Computed values

ordered In$_{0.5}$Ga$_{0.5}$Se, ultrathin sheet | PBEsol+D3 (remark: doubtful) | ionization potential (IP): 6.07 eV
HfSiC2 [P3m1], (11-20) surface, 10.1 Å film | PW91 | ionization potential (IP): 3.81 eV